Calculated properties

Within r²SCAN, CaAu<sub>2</sub>Zn<sub>6</sub> in P4/mmm, No. 123 is found to have a σ<sub>abs</sub>/V for a small spherical nanoparticle in water at λ = 400–700 nm of 12 μm²/μm³ and a σ<sub>abs</sub>/V for a small spherical nanoparticle in water at λ = 700–1350 nm of 2.4 μm²/μm³.